DFT results

compound; system; theory; remark; association energy (neutral defects, energy cost of separating the pair) [eV]
monoclinic HfO2; Ca_Hf-Ta_Hf associate; HSE06; the host may rearrange around Ca_Hf(0); 3.42